| Compound | Symmetry | System | Functional | Remark | Electron band mass [m0] | lab value |
|---|---|---|---|---|---|---|
| cubic CaKF3 | - | - | PBEsol | - | 0.56 | - |
| wurtzite CdS | P63mc | at 6 GPa | PBE+D3 | - | 0.14 | CdS (wurtzite, P63mc) at ambient pressure: electron mass 0.21 m_e (300 K) |
| YLaO3 | P3m1 | at 1.5 GPa | PBEsol | - | 0.97 | - |
| w-BN | P63mc | - | GFN1-xTB (tight binding) | doubtful | 1.34 | - |
| InScLuN3 | I4mm | - | PBEsol | - | 0.23 | - |
| CdP2O6 | P-31m | - | LDA | - | 0.39 | - |
| AlCaSiH | P3m1 | -2% biaxial strain in the (0001) plane | LDA | doubtful: the gap is so narrow that the bands may be inverted | 0.38 | - |
| GaAl3N4 | I-42m | -3% biaxial strain in the (100) plane | PBE | doubtful | 0.39 | - |
| cubic TaKO3 | - | - | PBEsol | - | 0.38 | electron mass 0.69 m_e (perovskite) |
| rock-salt SrO | Fm-3m | - | PBEsol | - | 0.50 | electron mass 0.77 m_e (polaron, Hall mobility) |
| AlGaSb2 | I-42d | - | r²SCAN+rVV10 | - | 0.15 | - |
| MgHgS2 | P-4m2 | -2% biaxial strain in the (001) plane | PBEsol | - | 0.14 | - |